Calculated properties

F-terminated α-Al2O3(0001) (10.2 F/nm²), ligand transfer F* + GaCl3 → Cl* + GaFCl2, which hands Cl to a top Al atom (originally bonded to 2 O and 2 F), 1.37 nm² supercell by RPBE//r²SCAN+rVV10 (remark: r2SCAN+rVV10 missed its lab check on barriers; a higher saddle may lie on the way; the starting site has a lower form) → forward activation barrier starting from the adsorbed reactant 0.76 eV, energy of the transition state relative to the isolated reactants 0.62 eV, energy barrier of the back reaction from the adsorbed products 0.17 eV
(110) surface of germanium with every outermost atom terminated by a single hydrogen atom, etch step (*Ge)(*GeH)2Ge(OH) + HF(g) → (*GeH)2GeF(OH) + *GeH (HF breaking the Ge-Ge back bond), cell area 1.36 nm² by r²SCAN+rVV10 (remark: this method missed its lab check on barriers) → E(TS) − E(adsorbed reactants) 1.86 eV, E(TS) − E(separated reactants) 1.31 eV, reverse activation energy 1.35 eV
GeS2 glass, reaction Ge-S + H2 → Ge-H + H-S of one molecule with one Ge-S bond, at the bond with the lowest TS energy found by PBE0-D3(BJ) on r²SCAN+rVV10 geometries (remark: barely checked against measurements; a learned potential made the glass; probably about 0.2 eV too low, to judge by coupled cluster on molecules; a higher saddle may lie on the way) → activation barrier ΔE‡ referenced to the molecule's most stable precursor state at the bond 0.64 eV
α-cristobalite SiO2(101) with 4.9 single silanols per nm², reaction O-GaEt2* + N2H4 → O-GaEt(NHNH2)* + C2H6 (co-reactant's ligand exchange; following O-H* + GaEt3 → O-GaEt2* + C2H6; the grafted Ga is bonded to one O and one OH of the surface), 1.63 nm² cell by RPBE//r²SCAN+rVV10 (remark: r2SCAN+rVV10 missed its lab check on barriers) → E(TS) − E(adsorbed reactants) 1.30 eV, ΔE‡ relative to separated reactants 0.60 eV, back-reaction barrier from the surface-bound products 1.06 eV
amorphous Nb2O5, reaction Nb-O + CH3OH → Nb-OCH3 + H-O of one molecule with one Nb-O bond, at one 1.83 Å bond picked as typical, with the attacked Nb bonded to 5 O, and the leaving O to 2 Nb at an angle of 136° to the bond by r²SCAN+rVV10 (remark: barely checked against measurements; a learned potential made the glass; other bonds change too; probably about 0.2 eV too low, to judge by coupled cluster on molecules; the search is unsure in glasses with a metal; includes the molecule's move from another atom, where it may react more easily; the attacked bond doesn't fully break; the search may have missed a lower form) → activation barrier ΔE‡ referenced to the molecule's most stable precursor state at the bond 0.96 eV
chlorine-passivated Si0.5Ge0.5(100)-2×1 surface with a single Cl bonded to every dimer atom, etch step (*Ge)2SiCl2 + H(g) → (*Ge)SiHCl2 + *Ge• (H• breaking the Si-Ge back bond, from the Si side; once the site has reacted with 1 Cl2), Si–Cl = 2.03/2.09 Å and Si–Ge = 2.37/2.43 Å for one Si of the site before scission of its 2.43 Å bond, 1.22 nm² supercell by HSE06-D3(BJ)//r²SCAN+rVV10 (remark: this method missed its lab check on barriers; a lower path may exist; for an etchant aimed at that atom, though a free one may go elsewhere; includes the strain of a crowded layer; one random arrangement of the alloy; semilocal DFT tends to lower or remove radicals' barriers; the saddle may be that of another motion) → E(TS) − E(adsorbed reactants) 0.09 eV, E(TS) − E(separated reactants) 0.05 eV, reverse activation energy 1.67 eV, overall Ea (max. rise from any state to a later state) 0.09 eV
hydroxylated anatase TiO2(001) with 4.7 terminal OH/nm², reaction O-H* + (O)2Ti(OiPr)2* → (O)3Ti(OiPr)* + iPrOH (later ligand exchange; following O-H* + Ti(OiPr)4 → O-Ti(OiPr)3* + iPrOH and then O-H* + O-Ti(OiPr)3* → (O)2Ti(OiPr)2* + iPrOH; the grafted Ti is bonded to two O of the surface), 1.28 nm² supercell by RPBE//r²SCAN+rVV10 (remark: r2SCAN+rVV10 missed its lab check on barriers; may be largely strain) → highest minimum-to-saddle barrier 0.81 eV, activation energy of the reverse step, largest rise from a minimum to a saddle 0.12 eV
otherwise uncovered (110) surface of AlSb, reaction H* + H* → H2(g) (recombinative desorption) at two bonded surface atoms (Al-H and Sb-H), 1.61 nm² supercell by HSE06-D3(BJ)//r²SCAN+rVV10 (remark: r2SCAN+rVV10 missed its lab check on barriers) → activation energy 1.07 eV, reverse barrier height with respect to the products in their adsorbed state 1.05 eV
Si(100)-(2×1), with one Cl on each dimer atom, etch step (*Si)SiCl3 + H2O(g) → *SiH + SiCl3(OH)(g) (H2O breaking the last Si-Si back bond; once the site has reacted with 2 Cl2), 1.18 nm² cell by HSE06-D3(BJ)//r²SCAN+rVV10 (remark: r2SCAN+rVV10 missed its lab check on barriers; includes the strain of a crowded layer; the saddle covers only part of the step; the saddle may be that of another motion) → E(TS) − E(adsorbed reactants) 0.63 eV, E(TS) − E(separated reactants) 0.52 eV, overall activation barrier including desorption (largest uphill energy difference from any state to a later one) 0.63 eV
amorphous HfO2 with 6.7 F/nm², ligand transfer F* + Ga(CH3)3 → CH3* + GaF(CH3)2, which hands CH3 to a top Hf atom (originally bonded to 5 F and 1 O), 1.19 nm² supercell by rev-vdW-DF2//r²SCAN+rVV10 (remark: r2SCAN+rVV10 missed its lab check on barriers; a higher saddle may lie on the way; a lower path may exist; one patch of a glass that a learned potential made; the barrier may be largely the molecule's release from another site; the saddle may be that of another motion; the surface is metastable, as it has a lower form) → forward activation barrier starting from the adsorbed reactant 1.44 eV, energy of the transition state relative to the isolated reactants 0.72 eV, energy barrier of the back reaction from the adsorbed products 1.08 eV
clean Nb(110), reaction H2O → OH* + H* (dissociative adsorption), 1.23 nm² supercell by r²SCAN+rVV10 (remark: this method missed its lab check on barriers) → surface reaction barrier from the adsorbed reactant, E_act 0.16 eV, apparent activation energy (TS relative to the separated reactants) -0.69 eV, reverse activation energy 2.61 eV
LiF(100), ligand transfer F* + SiHCl(CH3)2 → H* + SiFCl(CH3)2, which hands H to a top Li atom (originally bonded to 5 F), 1.18 nm² cell by RPBE//r²SCAN+rVV10 (remark: r2SCAN+rVV10 missed its lab check on barriers; a lower path may exist; a surface atom is also pulled from its site; the saddle may be that of another motion) → forward activation barrier starting from the adsorbed reactant 2.73 eV, energy of the transition state relative to the isolated reactants 2.97 eV, energy barrier of the back reaction from the adsorbed products 0.18 eV
clean GaAs(110) surface, reaction Si2H6(g) → SiH3* + SiH3* (dissociative adsorption; SiH3 goes to the Ga atom and SiH3 to the As atom) at two top atoms that face each other across a trough (bare Ga and bare As), 1.35 nm² supercell by rev-vdW-DF2//r²SCAN+rVV10 (remark: r2SCAN+rVV10 missed its lab check on barriers) → surface reaction barrier from the adsorbed reactant, E_act 1.58 eV, apparent activation energy (TS relative to the separated reactants) 1.07 eV, reverse activation energy 1.34 eV, energetic span of the reaction path (largest rise from any state to a later one) 1.58 eV
clean Au(111), etch step CF4(g) → CF3 (on 1 Au) + F (on 3 Au) (CF4 breaking its C-F bond), 1.16 nm² supercell by RPBE//r²SCAN+rVV10 (remark: not checked against measurements) → forward activation barrier starting from the adsorbed reactant 2.86 eV, energy of the transition state relative to the isolated reactants 3.03 eV, reverse activation energy 0.87 eV, effective barrier, defined as the largest rise from any state to a later state 3.03 eV
β-Si3N4(0001) with NH2 at 6.0 × 10¹⁴ cm⁻² and NH at 6.0 × 10¹⁴ cm⁻², reaction N-H* + AlH3(NEtMe2) → N-AlH2(NEtMe2)* + H2 (first ligand exchange), cell area 1.50 nm² by HSE06-D3(BJ)//r²SCAN+rVV10 with a ωB97M-V cluster correction (remark: r2SCAN+rVV10 missed its lab check on barriers) → E(TS) − E(adsorbed reactants) 1.18 eV, ΔE‡ relative to separated reactants 0.30 eV, back-reaction barrier from the surface-bound products 1.20 eV
hydroxylated rutile SnO2(110), with 4.7 terminal OH and 4.7 bridging OH per nm², reaction O-H* + O-SnCl3* → (O)2SnCl2* + HCl (later ligand exchange; following O-H* + SnCl4 → O-SnCl3* + HCl; the grafted Sn is bonded to one O and one OH of the surface), 1.29 nm² cell by rev-vdW-DF2//r²SCAN+rVV10 (remark: r2SCAN+rVV10 missed its lab check on barriers; sensitive to the slab's thickness) → activation energy 0.88 eV, reverse barrier height with respect to the products in their adsorbed state 0.20 eV, overall barrier height, largest energy difference between any state and a later, higher one, counting desorption 1.12 eV
glassy HfOF2, ligand transfer F* + Sn(acac)2 → acac* + SnF(acac), which hands acac to a top Hf atom (originally bonded to 6 F), 1.39 nm² supercell by HSE06-D3(BJ)//r²SCAN+rVV10 (remark: r2SCAN+rVV10 missed its lab check on barriers; a lower path may exist; one site of one small amorphous model) → forward activation barrier starting from the adsorbed reactant 0.20 eV, energy of the transition state relative to the isolated reactants -1.12 eV, energy barrier of the back reaction from the adsorbed products 0.62 eV
pristine TiN(100) surface, etch step *NH2 + *NH → *N + NH3(g) (NH3 forming from NH2 and a neighbouring NH; once the site has reacted with 3 HF), 1.16 nm² supercell by RPBE//r²SCAN+rVV10 (remark: not checked against measurements; a higher saddle may lie on the way; its electronic state is in doubt; the initial surface may have a lower form; the reference surface relaxed to a lower form; the saddle covers only a later part of the step) → activation energy 0.68 eV
amorphous SiO2 with one OH group per six Si atoms (Si36O75H6 model), reaction Si-O + CH3OH → Si-OCH3 + H-O of one molecule with one Si-O bond, on average for 3 bonds taken as representative by r²SCAN on r²SCAN+rVV10 geometries (remark: barely checked against measurements; the glass is a bond-switching model; probably about 0.2 eV too low, to judge by coupled cluster on molecules; at some sites a higher saddle may lie on the way) → activation barrier ΔE‡ referenced to the molecule's most stable precursor state at the bond 1.93 eV
fluorinated (10-10) facet of wurtzite-phase ZnO carrying 11.9 F per square nanometre, ligand transfer F* + HfCl4 → Cl* + HfFCl3, which hands Cl to a top Zn atom (originally bonded to 4 F and 1 O), 1.34 nm² supercell by rev-vdW-DF2//r²SCAN+rVV10 (remark: r2SCAN+rVV10 missed its lab check on barriers; a higher saddle may lie on the way; the saddle may be that of another motion; the surface is metastable, as it has a lower form) → forward activation barrier starting from the adsorbed reactant 0.39 eV, energy of the transition state relative to the isolated reactants -1.22 eV, energy barrier of the back reaction from the adsorbed products 0.40 eV
Ge(001)-(2×1):H, reaction SnCl2(g) + H* → SnHCl2* (insertion in a surface bond) at a surface Sn atom next to Ge, 2.56 nm² supercell by HSE06-D3(BJ)//r²SCAN+rVV10 with a CCSD(T) cluster correction (remark: not checked against measurements) → surface reaction barrier from the adsorbed reactant, E_act 1.32 eV, apparent activation energy (TS relative to the separated reactants) 0.46 eV, reverse activation energy 1.34 eV, energetic span of the reaction path (largest rise from any state to a later one) 1.32 eV
hydroxylated hexagonal La2O3(0001), with 10.0 OH per nm², etch step *La + *OH + HF(g) → *La-F + H2O(g) (HF turning OH into H2O), cell area 1.20 nm² by HSE06-D3(BJ)//r²SCAN+rVV10 (remark: not checked against measurements; a higher saddle may lie on the way; the saddle covers only a later part of the step; the surface has many forms, and lower ones may exist; the surface is metastable, as it has a lower form) → activation energy Ea referenced to the path's starting point 0.45 eV, E(TS) − E(separated reactants) -1.24 eV
clean Pd(111), reaction Ti(NMe2)4 → Ti(NMe2)3* + NMe2* (dissociative adsorption), 1.05 nm² supercell by RPBE//r²SCAN+rVV10 (remark: r2SCAN+rVV10 missed its lab check on barriers; crowded by its periodic images; its electronic state is in doubt; the saddle may be that of another motion) → surface reaction barrier from the adsorbed reactant, E_act 0.71 eV, apparent activation energy (TS relative to the separated reactants) 1.65 eV, reverse activation energy -0.07 eV, energetic span of the reaction path (largest rise from any state to a later one) 1.72 eV
otherwise H-covered 3C-SiC(001)-2×1, reaction BH3(g) → BH2* + H* (dissociative adsorption) at the two atoms of one dimer (bare Si and bare Si), 1.52 nm² cell by RPBE//r²SCAN+rVV10 (remark: r2SCAN+rVV10 missed its lab check on barriers) → surface reaction barrier from the adsorbed reactant, E_act 0.23 eV, apparent activation energy (TS relative to the separated reactants) -1.13 eV, reverse activation energy 1.66 eV
otherwise uncovered (10-10) surface of InN, reaction Al(CH3)2* + H* → AlCH3* + CH4(g) (elimination from an adsorbed fragment; the group's CH3 leaves with the other site's H) at two bonded surface atoms (In-H and N-Al(CH3)2), 1.61 nm² supercell by HSE06-D3(BJ)//r²SCAN+rVV10 (remark: not checked against measurements; the surface rearranged as it relaxed) → energy barrier measured from the start of the path 1.66 eV
clean AlN(10-10) surface, reaction NH3(g) → NH2* + H* (dissociative adsorption; NH2 goes to the Al atom and H to the N atom) at two top atoms that face each other across a trough (bare Al and bare N), 1.23 nm² supercell by RPBE//r²SCAN+rVV10 (remark: r2SCAN+rVV10 missed its lab check on barriers) → surface reaction barrier from the adsorbed reactant, E_act 0.16 eV, apparent activation energy (TS relative to the separated reactants) -1.21 eV, reverse activation energy 0.30 eV
fluorinated rutile GeO2(110) with 5.6 terminal and 5.6 bridging F per nm², etch step *GeF2 + *O + HF(g) + H2O(g) → *GeF2-F + *O-H + H2O(g) (HF splitting its H-F bond over GeF2 and O, with H2O as the proton's relay), site Ge initially bonded to O at 1.84, 1.84, 1.86, 1.86 Å and F at 1.92, 1.92 Å, 1.07 nm² cell by r²SCAN+rVV10 (remark: not checked against measurements; other bonds change too; sensitive to the slab's thickness; the products lie above the transition state; the saddle covers only part of the step) → E(TS) − E(adsorbed reactants) 0.40 eV, E(TS) − E(separated reactants) -0.54 eV, overall activation barrier including desorption (largest uphill energy difference from any state to a later one) 2.22 eV
HfF4(100), ligand transfer F* + Si(CH3)3(NMe2) → NMe2* + SiF(CH3)3, which hands NMe2 to a top Hf atom (originally bonded to 6 F), 1.52 nm² cell by r²SCAN+rVV10 (remark: this method missed its lab check on barriers; a lower path may exist) → forward activation barrier starting from the adsorbed reactant 1.46 eV, energy of the transition state relative to the isolated reactants -0.40 eV, energy barrier of the back reaction from the adsorbed products 0.83 eV, maximum energy climb along the path through desorption, from any state to a later one 1.48 eV
adsorbate-free InAs(001)-β2(2×4), reaction GaCl3(g) → GaCl2* + Cl* (dissociative adsorption) at the two atoms of one dimer (bare As and bare As), at a top dimer, A_cell = 2.96 nm² by r²SCAN+rVV10 (remark: this method missed its lab check on barriers; a lower path may exist) → surface reaction barrier from the adsorbed reactant, E_act 2.04 eV, apparent activation energy (TS relative to the separated reactants) 0.29 eV, reverse activation energy 0.00 eV
otherwise clean AlAs(110), reaction AsH2C(CH3)3(g) + CH3* → AsHC(CH3)3* + CH4(g) (exchange with a surface group; the molecule's H atom bonds to the surface group's C atom, and the rest of the molecule stays on the surface) at a surface Al atom, a neighbouring As bears H, 1.36 nm² cell by r²SCAN+rVV10 (remark: not checked against measurements) → surface reaction barrier from the adsorbed reactant, E_act 1.11 eV, apparent activation energy (TS relative to the separated reactants) -0.18 eV, reverse barrier height with respect to the products in their adsorbed state 0.79 eV
α-AlF3(01-12), five-coordinated site, ligand transfer F* + SiCl(CH3)3 → Cl* + SiF(CH3)3, which hands Cl to a top Al atom (originally bonded to 5 F), 1.92 nm² supercell by rev-vdW-DF2//r²SCAN+rVV10 (remark: r2SCAN+rVV10 missed its lab check on barriers) → forward activation barrier starting from the adsorbed reactant 0.62 eV, energy of the transition state relative to the isolated reactants -0.35 eV, energy barrier of the back reaction from the adsorbed products 0.57 eV
hydrogenated amorphous silicon-carbon alloy (a-SiC:H) with 42 at.% H (model composition Si40C44H60), reaction Si-C + H2S → Si-SH + H-C of one molecule with one Si-C bond, at the bond with the lowest TS energy found by rev-vdW-DF2 on r²SCAN+rVV10 geometries (remark: barely checked against measurements; the glass is a bond-switching model; probably about 0.2 eV too low, to judge by coupled cluster on molecules) → activation barrier ΔE‡ referenced to the molecule's most stable precursor state at the bond 1.00 eV